Computed values

r²SCAN molecular dynamics gives the recoil ejection of Si from the surface of F-terminated Si(111) (one F per surface Si atom) (kick along the outward normal to Si, 4 Si-Si bonds to the surface, 2.36 Å below the highest atom, 1.15 nm² cell at 0 K, one trajectory at 13.01 eV recoil) an E_kin,⊥ of the Si atom at 5.8 fs of 11.75 eV, an E_kin,⊥ of the Si atom at 12.03 fs of 9.82 eV, an E_kin,⊥ of the Si atom at 17.71 fs of 8.07 eV, an E_kin,⊥ of the Si atom at 25.49 fs of 5.79 eV, an E_kin,⊥ of the Si atom at 34.48 fs of 4.57 eV and an E_kin,⊥ of the Si atom at 42.85 fs of 3.66 eV.